Calculated properties

At the r2SCAN level, yttrium tantalum nitride (YTaN₂) in P6₃/mmc (remark: metallic, and in good metals electrons carry most of the heat) shows a bulk over shear modulus of 1.49, a longitudinal sound speed of 6.94 km/s, a transverse sound speed of 4.13 km/s, a mean sound speed of 4.57 km/s, a Debye temperature of 594 K and a minimum lattice thermal conductivity of 1.6 W/(m K).